- NaFeS3 [R-3], +1% biaxial strain in the (0001) plane: vdW-DF-cx+U calculated band gap 0.0 eV
- Al3CuGe2Mg3 [P-62m, #189]: optB88-vdW (remark: doubtful: it includes the strain energy of another functional's geometry) formation energy -0.2 eV per atom
- NaGaO2 [I-42d], -2% biaxial strain in the (100) plane: PBEsol static dielectric constant 7
- CaCl2Hg [R-3m, #166]: HSE06 calculated smallest direct gap 3.945 eV
- cubic F6MnZr [Fm-3m, #225], -0.5% biaxial strain parallel to (001): PET-OMat-S (machine-learned potential) lowest optical phonon at the zone centre (negative if imaginary) -30.93 cm⁻¹
- AuBaNaSeTe [P2, #3]: optPBE-vdW volume 34 Å³ per atom
- Al3AuZr2 [R-3m, #166]: HISS (remark: without LO-TO splitting) highest zone-center phonon 475 cm⁻¹
- Ca2Al2In [Immm]: r2SCAN density 3.191 g/cm³, mean distance to the nearest neighbour 2.924 Å, lattice constant a 4.477 Å, lattice constant b 5.920 Å, lattice constant c 9.775 Å, mean distance from the Al site to its 3 nearest neighbours 2.729 Å